Simulation summary

PET-MAD-S 1.6+D3(BJ) (machine-learned potential) predicts that NaBaSrO6At [F-43m] (remark: doubtful: the cell and its end members may not have kept one structure) has an enthalpy of mixing ΔH_mix from the Fm-3m end members NaBa2O6At and NaSr2O6At of 4.981 meV per atom.